First-principles data

[PBE] tetragonal Ta₃Mg₂NaO₁₀ (space group #123) (remark: without LO-TO splitting): highest phonon wavenumber at q = 0 (without LO–TO splitting) = 887 cm^-1
[PBEsol] tetragonal ordered Hf₀.₅Ti₀.₅N (space group #123), at 5 GPa: theoretical energy band gap = 0.00 eV
[PBEsol] La4FeCuO8 (space group Cmmm), -1.6% biaxial strain in the (010) plane: electronic density of states near the Fermi level (within about 0.4 eV) = 0.125 states/eV per atom, spin polarisation near the Fermi level = -26.98 %, highest spin magnetic moment among all atomic sites = 2.650 μB, E(ε) − E(0) = 7.674 meV per atom, half-trace of the in-plane stress tensor (compression negative) = -5.341 GPa
[PET-OMat-S (machine-learned potential)] orthorhombic Ni₃Mn₃Fe₂ (space group #47): formation energy per atom = -0.01 eV per atom
[PBE] monoclinic LuLaRb₂S₄ (space group #12): formation energy per atom = -1.85 eV per atom
[PET-MAD-S 1.6 (machine-learned potential)] PbAlS2F (space group P4/mmm), +2.25% shear strain between [001] and [100] (remark: without LO-TO splitting): highest phonon wavenumber at q = 0 (without LO–TO splitting) = 436 cm^-1
[MACE-MPA-0 (machine-learned potential)] orthorhombic ordered Sn₀.₅Ge₀.₅Te (space group #31) (remark: doubtful: it includes the strain energy of another functional's geometry): formation energy per atom = -0.17 eV per atom
[PBEsol] tetragonal Ti₂LaNaO₆ (space group #121), -1.2% biaxial strain in the (001) plane (remark: without LO-TO splitting): highest phonon wavenumber at q = 0 (without LO–TO splitting) = 829 cm^-1
[PBE] tetragonal AlCuPtRu₂ (space group #107): electronic density of states near the Fermi level (within about 0.2 eV) = 1.082 states/eV per atom
[WC] trigonal Al₂YTiO₆ (space group #164), +6.75% shear strain between [1-100] and [0001] (remark: doubtful: the average over energy may be far from the value at the Fermi level itself, and can even change the other way): electronic density of states near the Fermi level (within about 0.2 eV) = 0.269 states/eV per atom
[PET-MAD-S 1.6 (machine-learned potential)] trigonal Ga₉ScLu₂ (space group #164): formation energy per atom = -0.52 eV per atom
[PBEsol+D3(BJ)] Ga₅InTe₆, sheet: hole effective mass (harmonic mean over directions) = 0.362 m₀
[r2SCAN] monoclinic Re₂NbZr (space group #12): average of the 8 shortest interatomic distances from the Zr site = 2.793 angstrom
[SevenNet-l3i5 (machine-learned potential)] rhombohedral PdCoRu₂Si₈ (space group #160): volume per atom = 14.6 Å3/atom
[PBE] tetragonal HgNaCl₂ (space group #123): theoretical energy band gap = 0.00 eV
[SevenNet-0+D3(BJ) (machine-learned potential)] trigonal ordered In₀.₅Al₀.₅P₀.₅As₀.₅ (space group #156), +0.5% biaxial strain in the (0001) plane: lowest Γ-point phonon frequency excluding acoustic modes (imaginary reported as negative) = 64.23 cm^-1